First-principles data

Q: What does AM05 give for neutral antisite tin on the bismuth sublattice in SnBi₂PbO₆ in R-3 (40-atom cell, from the pure elements) (remark: doubtful: the cells may differ in a second way, such as a distortion that only some of them made, so their differences needn't come from the stated change)?
A: The formation enthalpy is 0.52 eV.

Q: What does PBEsol give for Rh₅AlTa₂ in P4/mmm (far pair)?
A: The DOS near EF (about ±0.4 eV) is 0.359 states/eV per atom and the E(pair) − E(isolated defects) is 0.784 eV.

Task: estimate the PBEsol result for ZnHg₂O₃ in Cmc2₁.
Answer: volume per atom 15.2 A^3/atom

Task: estimate the LDA result for PtSn₂ZrSe₈ in C2.
Answer: direction-averaged hole mass mh (harmonic mean) 0.358 mₑ